- a-InGaZnO4, Ga atom (bonded to 4 O; 2.48 Å from the defect) at interstitial H (charge -1; as a hydroxyl; nearest metals Ga at 2.5 Å, Ga at 2.7 Å, In at 2.7 Å, Zn at 2.7 Å and Ga at 2.8 Å): DFT-r2SCAN (remark: such values missed their lab check; a learned potential made the glass; it may ionize in a larger cell; metals trap two of the electrons, and in HSE06 such forms are almost never as stable as charge +1; includes a lasting rearrangement of the glass) ⁷¹Ga quadrupolar coupling constant C_Q 18.3 MHz, electric field gradient asymmetry parameter 0.78
- amorphous In-Ga-Zn oxide (In:Ga:Zn = 1:4:1), Ga atom (bonded to 4 O; 3.43 Å from the defect) at an O vacancy holding one H (charge -1; as H on metal; the missing O was bonded to 1 In and 2 Ga; nearest metals Ga at 1.7 Å, In at 1.8 Å, Ga at 2.3 Å, Ga at 3.2 Å and Ga at 3.3 Å): LAK on r2SCAN geometries (remark: such values missed their lab check; a learned potential made the glass; metals trap two of the electrons, and in HSE06 such forms are almost never as stable as charge +1) ⁷¹Ga quadrupolar coupling constant C_Q 8.8 MHz
- Ga-Zn-O in the amorphous phase (Ga:Zn at. ratio 2:1), Ga atom (bonded to 4 O; to 5 O without the defect; 1.90 Å from the defect) at an O vacancy (charge +2; the missing O was bonded to 1 Ga and 2 Zn; nearest metals Ga at 1.9 Å, Zn at 2.9 Å, Ga at 2.9 Å, Zn at 3.0 Å and Zn at 3.1 Å): DFT-r2SCAN (remark: such values missed their lab check; a learned potential made the glass) ⁷¹Ga quadrupolar coupling constant C_Q 40.2 MHz, electric field gradient asymmetry parameter 0.23
- a-Ga2O3, Ga atom (bonded to 4 O; 3.84 Å from the defect) at an O vacancy (charge 0; the missing O was bonded to 3 Ga; nearest metals Ga at 1.5 Å, Ga at 1.7 Å, Ga at 2.0 Å, Ga at 2.8 Å and Ga at 3.1 Å): DFT-r2SCAN (remark: such values missed their lab check; a learned potential made the glass) ⁷¹Ga quadrupolar coupling constant C_Q 3.2 MHz, electric field gradient asymmetry parameter 0.64
- a-In–Ga–Zn–O with cation ratio In:Ga:Zn = 2:2:1, Ga atom (bonded to 4 O; 2.78 Å from the defect) at interstitial H (charge -1; as H on metal; nearest metals In at 1.8 Å, In at 2.0 Å, Ga at 2.8 Å, In at 3.1 Å and Zn at 3.2 Å): DFT-r2SCAN (remark: such values missed their lab check; a learned potential made the glass; usually not the lowest form at this charge; the sign means little, as η is near 1) ⁷¹Ga quadrupolar coupling constant C_Q 8.6 MHz, electric field gradient asymmetry parameter 0.98